First-principles data

r2SCAN on HSE06 geometries run on AlN (aluminum nitride), iridium-for-aluminum substitution (Ir(Al)), charge -2, spin 1, about C3v symmetry, nucleus: N with 3 Al at 1.84 Å and 1 Ir at 2.03 Å, 2.03 Å from the atom with the most spin (remark: in a test radical the isotropic part was over 25% off the all-electron value) finished: isotropic ¹⁴N hyperfine coupling a = 3.86 MHz, axial ¹⁴N hyperfine coupling b (A∥ = a + 2b) = -2.10 MHz